Computed values

Calculations on RbPuV$_2$O$_8$ (#12) with r²SCAN yield a m(Pu) of 2.70 Bohr magnetons.
With r²SCAN, we obtain for Fe$_3$Rh$_2$Ir$_3$ (#47) a m(Rh) of 0.06 Bohr magnetons.
With r2SCAN+U, we obtain for MnRhTeO6 (P-31c) a m(Mn) of 4.11 Bohr magnetons, a m(Rh) of -0.31 Bohr magnetons and a m(O) of -0.04 Bohr magnetons.
With r2SCAN+rVV10, we obtain for RaCe2Te3 (P-3m1) a m(Ce) of 1.18 Bohr magnetons.
With r2SCAN+rVV10, we obtain for K$_4$Pa$_3$PuTe$_8$ (#166) a m(Pa) of 1.45 Bohr magnetons and a m(Pu) of 5.27 Bohr magnetons.
Calculations on ScTi$_2$P (#63) with r²SCAN yield a m(Sc) of 0.14 Bohr magnetons and a m(Ti) of 0.42 Bohr magnetons.
With r²SCAN, we obtain for Cs2PaMo3O12 (R-3m) a m(Pa) of 0.06 Bohr magnetons and a m(Mo) of 0.18 Bohr magnetons.
With r2SCAN+U, we obtain for RbNa2CeF6 (R3) a m(Ce) of 0.94 Bohr magnetons.
With r²SCAN, we obtain for K$_2$Ca$_2$NpO$_6$ (#12) a m(Np) of 1.03 Bohr magnetons.
Calculations on CrMn$_2$Fe (#225) with r²SCAN yield a m(Cr) of -2.88 Bohr magnetons, a m(Mn) of 3.24 Bohr magnetons and a m(Fe) of 0.82 Bohr magnetons.
With r²SCAN, we obtain for CrPt$_{12}$Sn$_3$ (#123) a m(Cr) of 3.21 Bohr magnetons.
With r²SCAN, we obtain for Y$_2$ScCu$_2$ (#127) a m(Y) of 0.14 Bohr magnetons, a m(Sc) of 0.39 Bohr magnetons and a m(Cu) of 0.05 Bohr magnetons.
Calculations on Sc2RhAl3 (P63/mmc) with r²SCAN yield a m(Sc) of 0.12 Bohr magnetons and a m(Rh) of -0.05 Bohr magnetons.
Calculations on Cs3GdP2S8 (P21) with r2SCAN+rVV10 yield a m(Gd) of 6.98 Bohr magnetons.
With r2SCAN+U, we obtain for Tl$_2$MnVF$_6$ (#225) a m(Mn) of 4.27 Bohr magnetons and a m(V) of -2.26 Bohr magnetons.
With r²SCAN, we obtain for Cs$_2$AgPdO$_4$ (#38) a m(Ag) of 0.03 Bohr magnetons and a m(Pd) of 0.38 Bohr magnetons.